Simulation summary

formula & case & functional & remark & net spin on all the C atoms [electrons] & net spin on all the P atoms [electrons] & net spin on all the Si atoms [electrons] \\
\hline
4H-silicon carbide & carbon vacancy neighboring phosphorus on the carbon site, 4H, charge state 0, S = 1/2, hexagonal and quasi-cubic C sites, approximately Cs symmetry & DFT-HSE06 & this charge is never the stable one & 0.32 & 0.01 & 0.68 \\